At the PET-OMat-S (machine-learned potential) level, La3LuCo2Sn5 (Cm) shows a K0 of 65 GPa.

At the PET-MAD-S 1.6 (machine-learned potential) level, AgAl3As2Se2 (P-4m2, no. 115) shows a K0 of 61 GPa.

At the PBEsol level, Ta2Ir2Au (P4/mbm, no. 127) shows a K0 of 250 GPa.

At the PET-OMat-S (machine-learned potential) level, WPtCu (P4/nmm) shows a K0 of 216 GPa.

According to PBEsol, RhSn4 (Ccce) has a K0 of 77 GPa.

According to PBEsol, Ga2SeSTe (Cc, no. 9) has a K0 of 26 GPa.

At the PBEsol level, Pd2NiSb6 (P-31m) shows a K0 of 93 GPa.

According to MACE-MPA-0 (machine-learned potential), Cu5NiAl6 (P2/m) (remark: doubtful: it relaxed to a cell whose proportions differ from the given one's by over 8%) has a K0 of 127 GPa.